Computed values

When a zinc-blende GaP(110) slab (F-43m, #216) (11.7 Å thick) is calculated with PBE0@PBE, the computed min. direct gap is 3.162 eV. In the lab, bulk GaP (F-43m) shows a smallest direct gap of 2.78 eV (298 K, at zone centre).
We ran HSE06@PBE on a free-standing 2D crystal of B2CSe (R3m, #160) (1L) and found that its computed min. direct gap is 3.482 eV.